Simulation summary

Within r²SCAN on HSE06 geometries, N on O's site next to P on Si's site in α-quartz SiO2 (space group P3221) (charge -1, spin 1/2, about C1 symmetry, nucleus: N with 1 P at 1.56 Å and 1 Si at 1.63 Å, part of the defect, 1.56 Å from the atom with the most spin) (remark: this charge is never the stable one; in a test radical the isotropic part was over 25% off the all-electron value) is found to have an isotropic hyperfine parameter A$_{iso}$ of ¹⁴N of 12.3 MHz and a dipolar hyperfine coupling T of ¹⁴N (A∥ = A$_{iso}$ + 2T) of 2.58 MHz.

Ge_2O≡Ge dangling bond near the Ge(001)/SiO$_{2}$ interface (0.6 Å into the Ge from interface 1, total charge 0, reaction: Ge• + H2O → Ge-OH + H) was studied in LC-ωPBE + transition-state theory with a kT/h prefactor (remark: one path at one site in one model; the bonds that change differ from those named; the released atom ends up bonded, not free; an end point may not be fully relaxed; not checked against measurements), where its log10(k$_{reverse}$ [s⁻¹]) at 125 °C, incl. ZPE equals 6.1 and its log10(k$_{reverse}$ [s⁻¹]) at 400 °C, incl. ZPE equals 9.1.

Within GGA-PBEsol, In-doped wurtzite GaN with In on 4.17% of cation sites (fully relaxed, single Ga$_{46}$In$_{2}$N$_{48}$ SQS, single domain) (remark: the same calculation in r2SCAN+rVV10 missed its lab check) is found to have a piezoelectric strain coefficient d$_{33}$ of 2.8 pm/V, a piezoelectric strain coefficient d$_{31}$ of -1.5 pm/V, a piezoelectric strain coefficient d$_{15}$ of -3.4 pm/V and a substrate-clamped piezoelectric response d33,f along c of 2.07 pm/V.

the aqueous equilibrium [Al(H2O)6]³⁺ + C6H5O7³⁻ ⇌ [Al(C6H5O7)(H2O)3] + 3 H2O (ligand, in any protonation state: citrate) was studied in PBE0-D3(BJ)/SMD//B3LYP-D4 with no outer waters (remark: the same calculation in ωB97M-V/SMD missed its lab check; the method's mean absolute error on like measurements is 8.8 log units), where its lg K for complex formation at 25 °C equals 36.7.

Within HSE, a H interstitial complexed with an Al atom occupying a Si lattice site in sinoite (disilicon dinitride oxide) (charge +1, spin 1/2, about C1 symmetry, nucleus: N with 2 Si at 1.77 Å and 1 Al at 1.88 Å, with the most spin) is found to have an isotropic hyperfine parameter A$_{iso}$ of ¹⁴N of 23.7 MHz, a dipolar hyperfine coupling T of ¹⁴N (A∥ = A$_{iso}$ + 2T) of 35.8 MHz, a ¹⁴N quadrupole coupling constant e²qQ/h of 4.56 MHz, a η of 0.35, a net unpaired spin inside the atomic Voronoi polyhedron of 0.758 electrons and a spin-up minus spin-down s occupation in the atom's PAW sphere of 0.018 electrons.

Within HSE06 (partly with r²SCAN force constants) + T-matrix and Boltzmann transport, a Ge atom occupying an In lattice site in IGZO (space group R3m, No. 160) (ordered cell, defect charge +1, defect density 1e20 cm⁻³, scattering by free carriers not included) (remark: the same calculation in r2SCAN missed its lab check on dopants that give free carriers; the defect's scattering is probably a little low; the real, disordered material conducts heat much less well) is found to have a 300 K lattice thermal conductivity k$_{⊥c}$ of 25.9 W/(m·K) and a lattice thermal conductivity along the c axis at 300 K of 18.6 W/(m·K).

Within HSE06 on r²SCAN+rVV10 geometries, Y-doped wurtzite Al$_{0.75}$Sc$_{0.25}$N with Y on 16.7% of cation sites (zero stress, one Al$_{28}$Sc$_{12}$Y$_{8}$N$_{48}$ SQS supercell, best unconstrained minimum-energy path found for switching 48 f.u.) (remark: not checked against measurements) is found to have a switching barrier E$_{b}$ of 43.2 meV per formula unit.

Within PBEsol ΔSCF on r²SCAN+rVV10 geometries, an O atom (bonded to N, and to Ti of the surface) of intact adsorbed N2O on pristine (001) facet of C54-type TiSi$_{2}$ (coverage 0.64 × 10¹⁴ cm⁻²) (remark: not checked against measurements; the thin slab distorts; the surface is metastable, as it has a lower form; at best metastable, as a reacted form is lower) is found to have a ΔBE(O 1s) vs. O bonded to N in N$_{2}$O(g) (adsorbate-free surface work function Φ added) of -6.73 eV.

the gas-phase dissociative ionization e⁻ + c-C4H3F5 → C4H3F4⁺ (SMILES F[C]1CC(F)C1(F)F) + F + 2 e⁻ (parent molecule: 1,1,2,2,3-pentafluorocyclobutane) was studied in B2GP-PLYP-D3(BJ)//ωB97X-D3(BJ) (remark: this method's mean absolute error is over its lab check's limit), where its thermochemical threshold at 0 K equals 13.57 eV.

Within r²SCAN, WSi$_{2}$ (C11b), (102)[010] symmetric tilt grain boundary (remark: not checked against measurements; a lower structure may exist) is found to have a work of separation per unit area of 3.05 J m-2.

Within PW6B95-D3(BJ)//ωB97X-D3(BJ), an intermediate of the gas-phase reaction RuCp2 + SiF(OSiH3)3 → RuCpF + Si(OSiH3)3(cyclo[CHCHCHCHCH]) (singlet, with both the old and the new bonds; second reactant: a molecular model of a fluoride; surface modeled: silica) (remark: not checked against measurements) is found to have an enthalpy minus the summed enthalpies of the isolated reactants, all at 298 K of 228.7 kJ/mol.

the oxidative attack of H$_{2}$O$_{2}$ on the Si–Si bond of Si(OH)$_{3}$–SiH$_{3}$ (a cluster representing silicon) in water (1 M etchant, +2 explicit H2O, multi-step oxidation) was studied in DLPNO-CCSD(T)/CBS//B3LYP-D4 plus ωB97M-V/SMD solvation (remark: this method missed its lab check), where its G$_{rel}$ of the reactant complex (RC) at 25 °C, with the infinitely separated reactants set to zero equals 17.9 kJ/mol, its ΔG for forming the first intermediate, an adduct, from the separate reactants at 25 °C equals 88.0 kJ/mol, its ΔG of the second intermediate vs. separated reactants (adduct, 25 °C) equals 58.7 kJ/mol, its Gibbs energy of the third transition state relative to the separated reactants (Si-O forms, Si-Si breaks, O-O breaks and H transfer, 25 °C) equals 86.8 kJ/mol and its ΔG of the product complex vs. separated reactants (25 °C) equals -546.9 kJ/mol.

Benzenethiol adsorbed on pristine Mo(110) (1.12 nm² surface unit cell) was studied in transition-state theory on rev-vdW-DF2//r²SCAN+rVV10 (remark: this method missed its lab check on desorption), where its activation energy of non-dissociative desorption at 250 °C (Arrhenius) equals 3.47 eV, its log10 of the rate coefficient for molecular desorption in s⁻¹ at 150 °C equals -21.6, its log10 of the rate coefficient for molecular desorption in s⁻¹ at 250 °C equals -13.7, its log10 of the rate coefficient for molecular desorption in s⁻¹ at 350 °C equals -8.3 and its log10 of the rate coefficient for molecular desorption in s⁻¹ at 450 °C equals -4.5.

Bis(cyclopentadienyl)dihydridomolybdenum adsorbed on a full inhibitor layer of aniline (bound by aniline + OH* → C6H6N* + H2O; 4.5 per nm²) on a-Al$_{2}$O$_{3}$ slab with 7.2 surface OH per nm² (1.11 nm² surface unit cell) was studied in transition-state theory on optB88-vdW//r²SCAN+rVV10 (remark: not checked against measurements; one patch of a glass that a learned potential made; the slab has a lower form; with estimated vibrations), where its log10 of the rate coefficient for molecular desorption in s⁻¹ at 150 °C equals 10.7, its log10 of the rate coefficient for molecular desorption in s⁻¹ at 250 °C equals 11.9 and its log10 of the rate coefficient for molecular desorption in s⁻¹ at 350 °C equals 12.7.

Within r²SCAN, LaIrGe (space group I41md) (r2SCAN structure) is found to have a ρλ along the a axis at constant λ of 32.1 ×10⁻¹⁶ Ω m², a ρλ along the c axis at constant λ of 45.2 ×10⁻¹⁶ Ω m² and a resistivity × mean free path (constant MFP, based on direction-averaged conductivity) of 35.5 ×10⁻¹⁶ Ω m².

Si-N bond scission by aqueous HF in Si(NH$_{2}$)F$_{2}$-NHSiH$_{3}$ (a model cluster for Si3N4) (associative alternative to the lowest reaction path identified, at 1 M etchant with 3 more explicit waters) was studied in DLPNO-CCSD(T)/CBS//B3LYP-D4 plus ωB97M-V/SMD solvation (remark: this method missed its lab check; ωB97M-V's Si-N barriers are far below those from measured etch rates), where its overall free-energy barrier ΔG‡ (25 °C, largest climb from the reactants or any earlier minimum) equals 44.8 kJ/mol.